{"formula": "Ge1 O4 Sn1", "sg": "P4̄2₁m", "case": "(100) face, 9.2 Å thick", "xc": "PBE", "remark": "doubtful: it includes the strain energy of another functional's geometry", "γ_surf [J m-2]": 0.9}
{"formula": "Bi5Sb3", "sg": "R3m", "case": "As substituting for Sb, 1 in 12", "xc": "revTPSS", "remark": "doubtful: it includes the strain energy of another functional's geometry", "energy of substitution [eV]": 0.1}